DFT results

1. C (Fd-3m), Au on C's site: HSE nearest-neighbor Au-C distance (charge state -1) 1.88 angstrom, displacement of Au from the lattice site in charge state -1 0.10 angstrom, nearest-neighbor Au-C distance (charge state -2) 1.90 angstrom, displacement of Au from the lattice site in charge state -2 0.06 angstrom